formula, case, method, remark, "thermal conductivity (lattice part, 200 K) [W/(m K)]", "thermal conductivity (lattice part, 400 K) [W/(m K)]", "thermal conductivity (lattice part, 600 K) [W/(m K)]"
α-Ge, "interstitial Pt (Pt_i), neutral, defect concentration 1 × 10²⁰ cm⁻³", HSE06 (partly with r2SCAN force constants) + T-matrix and Boltzmann transport, "the same calculation in r2SCAN missed its lab check; from a small supercell, whose images affect the defect strongly; rough, as an atom is too loosely held to be harmonic", 38.9, 24.0, 17.7